We ran r2SCAN on MgHf$_4$TiCo$_5$Sb$_5$Te [P3m1, no. 156] and found that its formation energy from the elements is -0.6 eV/atom.
We ran r2SCAN on Cu$_3$ZnS$_8$ [R-3, no. 148] and found that its magnetization M is 0.0 μB/atom.
When Ca$_2$TiO$_4$ [Fd-3m, no. 227] is calculated with HSE06, the magnetization M is 0.0 μB/atom.
We ran r2SCAN on Lu$_2$Sc$_4$SiS$_5$ [C2/m, no. 12] and found that its resistivity–MFP product is 15.3 10⁻¹⁶ Ω m², its resistivity–mean free path product along the most favorable axis is 13.7 10⁻¹⁶ Ω m², its ρ$_{0λ}$ along the worst transport axis is 16.9 10⁻¹⁶ Ω m² and its spin polarization of the current (negative for minority spin) is 0.00 %.
When Sr$_5$Pd$_4$S [P-4m2, no. 115] is calculated with r2SCAN, the cell volume per atom is 28 Å3/atom.
When MgNiO$_2$ [P4/mmm, no. 123] (temperature: 300) is calculated with Boltzmann equation in the hybrid HSE06, the phonon ⟨Γ/ω⟩ at 300 K (HSE06, BTE) is 1.11 % and the fractional contribution of the wave-like channel to κ$_{ph}$ at T = 300 K (BTE, HSE06 force constants) is 0.64 %.
When ZnGaSbTe [Pmc2$_1$, no. 26] is calculated with r2SCAN, the rigidity modulus is 27 GPa and the Young's modulus (Y) is 69 GPa.
We ran r2SCAN on BaLa$_2$ZnO$_5$ [I4/mcm, no. 140] and found that its α$_V$/3 at 300 K (r2SCAN, full QHA) is 15.2 10⁻⁶/K, its fraction of the positive contribution to thermal expansion canceled by modes with negative Grüneisen parameters at 300 K (r2SCAN) is 0.00 % and its r2SCAN mismatch in average coefficient of linear thermal expansion at 300 K against a target of 17 × 10⁻⁶/K is 3.2 10⁻⁶/K.
When Sr$_3$SnTe$_4$ [Pm-3m, no. 221] is calculated with r2SCAN+rVV10, the crystallographic density D$_x$ is 5.16 g/cc, the energy relative to competing phases is 22 meV per atom and the atomisation energy per atom is 3.99 eV/atom.
When Ni2(SeO3)F2 [Pnma] is calculated with r2SCAN+U, the cell volume per atom is 12 Å3/atom.
We ran r2SCAN+rVV10 on Pd$_4$Cu$_2$AgH$_3$ [I4mm, no. 107] and found that its formation energy from the elements is -0.1 eV/atom.
We ran r2SCAN+rVV10 on ScTh4O4S5 [I4/mmm] and found that its cell volume per atom is 18 Å3/atom.
When TiCuIn [F-43m, no. 216] is calculated with r2SCAN, the magnetization M is 0.0 μB/atom.
When Cu$_2$NiV$_2$O$_8$ [P2$_1$/c, no. 14] is calculated with r2SCAN, the largest atomic magnetic moment is 1.61 μB, the magnetization is 0.00 T and the magnetic energy difference ΔE = E$_{other}$ − E$_{FM}$ (lowest-energy other order) is -7 meV per magnetic atom.
When Cu$_5$Sc$_3$Se$_7$ [P3, no. 143] is calculated with HSE06, the computed lowest direct bandgap is 1.85 eV.
When NaBa$_3$Ca$_3$ [I4mm, no. 107] (start: r²SCAN) is calculated with G₀W₀@r2SCAN, the excited-electron lifetime at 2 eV from one-shot GW is 2.4 fs, the electron inelastic mean free path λ at 2 eV in the G0W0 approximation is 0.5 nm, the G0W0 hole lifetime at 2 eV is 1.2 fs, the G0W0 hole inelastic mean free path at 2 eV is 0.7 nm and the electron inelastic mean free path λ at 5 eV in the G0W0 approximation is 0.2 nm.
We ran r2SCAN on Nd$_{14}$Cu$_2$P$_6$S$_7$ [R-3m, no. 166] and found that its minimum plasma energy over polarizations is 2.67 eV, its middle principal plasma frequency normalised by the highest is 1, its solar absorptance of a flat surface is 51 %, its T$_{vis}$ (daylight, 10 nm thick film) is 75 %, its localized surface plasmon resonance quality factor −ε$_1$/ε$_2$ at 633 nm is 0.00 and its reflectance (633 nm) is 8 %.
When Tl$_4$BaSe$_7$ [P4/mbm, no. 127] is calculated with r2SCAN+rVV10, the bulk modulus is 38 GPa.
When a (01-12)-oriented Co$_4$Rh$_2$O$_9$ surface [P-3c1, no. 165] (NM calculation) is calculated with r2SCAN, the IP is 5.3 eV.
When Re$_6$OsIr [P-3m1, no. 164] is calculated with r2SCAN, the attenuation length at a wavelength of 30.4 nm from time-dependent DFT is 30.6 nm, the attenuation length at a wavelength of 58.4 nm from time-dependent DFT is 3.8 nm, the TD-DFT reflectivity R at λ = 30.4 nm is 0.50 % and the TD-DFT reflectivity R at λ = 58.4 nm is 47.7 %.
When BeIn$_2$S$_4$ [Pnma, no. 62] is calculated with MPB, on r2SCAN with the gap of HSE06, the short-wavelength limit of anomalous group-velocity dispersion in a waveguide is 777 nm.
When CsRbGa$_2$TaO$_5$(AsO$_4$) [P2$_1$2$_1$2$_1$, no. 19] is calculated with r2SCAN, the cell volume per atom is 18 Å3/atom.
When PdPtS2 [Pmmm] (temperature: 300) is calculated with Boltzmann equation in the hybrid HSE06, the average κ$_L$ at 300 K (HSE06, BTE) is 65.25 W/m·K, the HSE06-BTE phonon thermal conductivity at 300 K, minimised over all directions is 51.65 W/m·K, the anisotropy factor κ$_{lat}$(max)/κ$_{lat}$(min) at T = 300 K from the BTE with the HSE06 hybrid functional is 1.72, the phonon ⟨Γ/ω⟩ at 300 K (HSE06, BTE) is 0.20 % and the fractional contribution of the wave-like channel to κ$_{ph}$ at T = 300 K (BTE, HSE06 force constants) is 0.00 %.
When La$_5$Mo$_4$O$_{16}$ [P1, no. 1] is calculated with r2SCAN+U, the rigidity modulus is 59 GPa and the Young's modulus (Y) is 155 GPa.